First-principles data

Task: estimate the BEEF-vdW on rev-vdW-DF2 geometries result for an ordered monolayer of the amine C10H6F17N (R-NH2 → RNH2*, R = 1H,1H,2H,2H-perfluorodecyl) on pristine Al(111) (2.9 molecules per square nanometre, with 1 in the computational cell) (remark: not checked against measurements).
Answer: work function of the uncoated surface 4.26 eV

Task: estimate the r2SCAN+rVV10 result for ZnEt2 adsorbed on bare tetragonal SrTiO3(001), SrO-ended (associative (non-dissociative) adsorption at 0.83 nm⁻²) (remark: not checked against measurements; the real surface's reconstruction is left out).
Answer: adsorption energy (negative if bound) -1.55 eV

Task: estimate the r2SCAN result for Sn on Hf's site next to Ta on Hf's site in monoclinic HfO2 (P21/c) (charge -1).
Answer: Bader charge of O (one atom 4.0 Å from the defect's centre) -1.33 e, Bader charge of Hf (one atom 4.1 Å from the defect's centre) 2.64 e, Bader charge of Hf (one atom 4.4 Å from the defect's centre) 2.65 e and Bader charge of O (one atom 5.5 Å from the defect's centre) -1.29 e

Q: What does r2SCAN+rVV10 give for HfS2 (P-3m1) (1T phase, [2-1-10] uniaxial tensile loading, remaining stresses relaxed to zero) (remark: past the first instability in r2SCAN+rVV10)?
A: The transverse strain (perpendicular to the load and to [01-10], at 25.6% tensile strain) is -12.9 %.

Q: What does r2SCAN on r2SCAN+rVV10 geometries give for a Ta atom (in C12H29N3Ta; bonded to 3 N, and to N of the surface) of the adsorbed product of the step Ta(NtBu)(NEt2)3 → Ta(NtBu)(NEt2)2* + NEt2* on bare TiN(100) (coverage 0.86 per nm²) (remark: the product may have lower forms)?
A: The Bader charge of Ta (ground state) is 2.09 e, the Bader charge of Ta (with the core hole, counting its charge) is 1.63 e and the adsorbate's gain of Bader electrons with the core hole (which overstates the charge transfer) is 1.17.

Task: estimate the r2SCAN+rVV10 result for one Br atom on free-standing monolayer h-BN with a four-atom hole (one N and its three neighbours) (at the transition state for passing through) (remark: bonds of the sheet break open; the top is no saddle, but the path's highest minimum).
Answer: net spin moment 1 μB, size of the largest atomic moment that opposes the main one (in its PAW sphere) 0.57 μB and size of the largest atomic moment (in its PAW sphere) 0.57 μB

Task: estimate the r2SCAN+rVV10 result for a 6-layer stack of BN in Ab Ca Bc Ca Ab Bc stacking (stacking notation starts at the bottom, capitals mark anions) (remark: not checked against measurements).
Answer: share of the valence band maximum on layer 6 from the bottom 0.00 %, conduction band minimum relative to the vacuum above (at M) -1.066 eV, share of the conduction band minimum on layer 1 from the bottom 2 %, share of the conduction band minimum on layer 2 from the bottom 3 %, share of the conduction band minimum on layer 3 from the bottom 9 % and share of the conduction band minimum on layer 4 from the bottom 22 %

Task: estimate the harmonic transition-state theory on rev-vdW-DF2 result for decomposition of adsorbed CHNC to adsorbed CH and adsorbed CN on Al/Ru-terminated RuAl(110) (remark: this method missed its lab check on barriers).
Answer: log10 of the forward rate constant in s⁻¹ (200 °C) 9.5, log10 of the forward rate constant in s⁻¹ (300 °C) 10.1, log10 of the forward rate constant in s⁻¹ (400 °C) 10.5 and log10 of the backward rate constant in s⁻¹ (300 °C, per site at unit coverages) 0.9

Task: estimate the LAK on r2SCAN geometries result for an In atom (neighbours O at 2.10, 2.12, 2.14, 2.15 and 2.18 Å; nearest metal Zn at 3.10 Å; 4.58 Å from the defect) at an O vacancy with one H 3.3 Å away (charge 0; as H on metal; the missing O was bonded to 1 Ga and 3 Zn; the metals nearest to the vacant site are Ga at 1.7 Å, In at 1.9 Å, Zn at 2.2 Å, Ga at 3.3 Å and In at 3.8 Å) in amorphous mixed oxide of indium, gallium and zinc in the atomic proportions 3:2:1 (remark: not checked against measurements; a learned potential made the glass; the isotropic part lacks core polarization; this form is never the stable one in HSE06).
Answer: isotropic ¹¹⁵In hyperfine coupling 68.9 MHz, principal ¹¹⁵In hyperfine value (smallest in size) 66.0 MHz, principal ¹¹⁵In hyperfine value (middle in size) 66.4 MHz and principal ¹¹⁵In hyperfine value (largest in size) 74.2 MHz

Q: What does r2SCAN give for an In atom (with a share of the trapped electrons; neighbours O at 2.10, 2.10, 2.44 and 2.47 Å; nearest metal Ga at 2.66 Å; 1.86 Å from the defect) at an O vacancy (charge 0; the missing O was bonded to 1 In and 2 Ga; nearest metals Ga at 1.6 Å, In at 1.9 Å, Ga at 2.4 Å, Zn at 2.8 Å and In at 3.6 Å) in amorphous In-Ga-Zn oxide (In:Ga:Zn = 1:2:1) (remark: not checked against measurements; a learned potential made the glass; with the core hole its sign may differ)?
A: The initial-state In 1s binding-energy shift (relative to its element's mean in the defect-free film) is 0.40 eV and the initial-state In 1s binding-energy shift (relative to the same atom without the defect) is 0.00 eV.

Task: estimate the r2SCAN+rVV10 result for a freestanding (001)-oriented ZrO2 thin film 6 cation layers thick, cut from the ferroelectric orthorhombic Pca2_1 phase (P ∥ c, 1×2 supercell of area 53 Å², 2 OH⁻/H⁺ adsorbate pairs on the +/− polar faces, 1 Ca on Zr sites plus 1 V_O, dopants in the first cation layer at the + face) (remark: not checked against measurements; the doped film is only metastable).
Answer: mean effective coordination number of Ca 5.0, mean bond length of Ca 2.386 Å, mean Bader charge of Ca 1.64 e, shortest distance from Ca to O vacancy 2.18 Å and mean change in the bond vectors far from the dopants 0.02 Å

Q: What does HSE06 give for a Hg-on-Al substitution (Hg_{Al}) in α-Al2O3 (charge +2, spin 1/2, about C1 symmetry, nucleus: O with 4 Al at 1.86 to 1.98 Å, 2.53 Å from the atom with the most spin)?
A: The net p spin on the atom (in its PAW sphere) is 0.039 electrons.

Task: estimate the HISS result for V_Si plus added H close to the interface between Si2N2O and Si(001) (3.5 angstroms inside the silicon from interface 1) (remark: one site in one model; not checked against measurements).
Answer: binding energy (positive if bound) relative to a free H atom (charge -2 before and after) 3.34 eV

Task: estimate the r2SCAN result for an O atom (bonded to 3 Ga; 2.96 Å from the defect) at an O vacancy holding one H (charge -1; as H on metal; the missing O was bonded to 1 In and 2 Ga; nearest metals Ga at 1.7 Å, In at 1.9 Å, Ga at 2.1 Å, Ga at 3.1 Å and Ga at 3.6 Å) in non-crystalline In-Ga oxide of metal composition In:Ga = 1:5 (remark: not checked against measurements; a learned potential made the glass; metals trap two of the electrons, and in HSE06 such forms are almost never as stable as charge +1; without the cell's charged background, about 0.2 eV higher per unit of positive charge; with the core hole its sign may differ).
Answer: initial-state O 1s binding-energy shift (relative to its element's mean in the defect-free film) 0.41 eV and initial-state O 1s binding-energy shift (relative to the same atom without the defect) -0.11 eV

Task: estimate the PBEsol (partly with r2SCAN force constants) + T-matrix and Boltzmann transport result for a W-on-Ge substitution (W_{Ge}) in tetragonal GeO2 (defects of charge +2 at 1×10²⁰ cm⁻³, no scattering by free electrons or holes, mean over crystal directions) (remark: the same calculation in r2SCAN missed its lab check on dopants that give free carriers; the defect's scattering is probably a little low; rough, as a distortion around the defect is nearly unstable).
Answer: lattice thermal conductivity at 200 K 45.8 W/(m K), lattice thermal conductivity at 400 K 24.0 W/(m K) and lattice thermal conductivity at 600 K 16.4 W/(m K)

Q: What does r2SCAN give for an O atom (bonded to 2 In and 1 Ga at 1.85 to 2.11 Å) in amorphous mixed oxide of indium, gallium and zinc in the atomic proportions 10:1:1 (defect-free quenched configuration #7) (remark: such values missed their lab check; a learned potential made the glass)?
A: The quadrupole coupling C_Q of ¹⁷O is 4.71 MHz and the field-gradient asymmetry η is 0.14.